Calculated properties

Zn6SSe2Te3 (Amm2); Stillinger-Weber (force field); bulk modulus: 80 GPa
cubic HfMgPd2 (Fm-3m, #225); BLYP; bulk modulus: 121 GPa
rhombohedral Al4CuGe2Sc (R-3m, #166); PET-OMat-S (machine-learned potential); bulk modulus: 82 GPa
tetragonal Au4Ni (I4/mmm, #139); EAM (force field); bulk modulus: 159 GPa
tetragonal Cu2O4Sc (I41/a, #88); SevenNet-l3i5 (machine-learned potential); bulk modulus: 175 GPa
cubic FeMgMnV (F-43m, #216); MACE-MPA-0 (machine-learned potential); bulk modulus: 115 GPa
cubic CrF6Pb (Fm-3m, #225); MACE-MPA-0 (machine-learned potential); bulk modulus: 32 GPa
hexagonal Rn (P63/mmc, #194); LDA; bulk modulus: 7 GPa
orthorhombic Ge4HfMo2Ti3 (Amm2, #38); PET-OMat-S (machine-learned potential); bulk modulus: 153 GPa
tetragonal Au2BCoMg (P4/mmm, #123); PET-OMat-S (machine-learned potential); bulk modulus: 130 GPa
tetragonal LaOSn (P4/nmm, #129); r²SCAN; bulk modulus: 66 GPa
tetragonal NiPrSi (P4/nmm, #129); PET-OMat-S (machine-learned potential); bulk modulus: 66 GPa
tetragonal BeMgP4Si2 (I-4, #82); GGA-PBEsol; bulk modulus: 86 GPa
tetragonal MnNi6Ta (P4/mmm, #123); rVV10; bulk modulus: 195 GPa
tetragonal AgP2U (I4/mmm, #139); PET-OMat-S (machine-learned potential); bulk modulus: 101 GPa
cubic Ba3GeO (Pm-3m, #221); HSE06; bulk modulus: 41 GPa
monoclinic Cd2O8Sn3 (C2/m, #12); GGA-PBEsol; bulk modulus: 111 GPa
trigonal Al4SSe2Te (P3m1, #156); SevenNet-l3i5+D3(BJ) (machine-learned potential); bulk modulus: 23 GPa
hexagonal BaGeHg (P63/mmc, #194); SevenNet-0 (machine-learned potential); bulk modulus: 34 GPa
tetragonal Al5NbTi2 (I4/mmm, #139); r²SCAN; bulk modulus: 128 GPa
tetragonal Ba2OPo (P4/nmm, #129); GGA-PBEsol; bulk modulus: 37 GPa
cubic CoGeIrMn (F-43m, #216); r²SCAN; bulk modulus: 215 GPa
Cr3Ni5 (Cmmm); MEAM (force field); bulk modulus: 188 GPa
orthorhombic Co4Ir2MoTi (Amm2, #38); SevenNet-0 (machine-learned potential); bulk modulus: 215 GPa
Cd2Ru3O8 (C2/m); GGA-PBEsol; bulk modulus: 156 GPa
triclinic Ge2O5Zn (P-1, #2); MACE-MPA-0+D3(BJ) (machine-learned potential); bulk modulus: 93 GPa
Sc2FeAl4Si2 (I4/mmm); HSE06; bulk modulus: 107 GPa
orthorhombic AlNiRu (Cmcm, #63); MACE-MPA-0 (machine-learned potential); bulk modulus: 178 GPa
cubic CaO4Y2 (Fd-3m, #227); HSE06; bulk modulus: 120 GPa
trigonal C2GaInO2Y2 (P3m1, #156); SevenNet-0+D3(BJ) (machine-learned potential); bulk modulus: 151 GPa
tetragonal NbRh (P4/mmm, #123); PET-OMat-S (machine-learned potential); bulk modulus: 209 GPa
hexagonal N4Ti3Y (P63/mmc, #194), keeping the YHf3N4 lattice; r²SCAN; bulk modulus: 125 GPa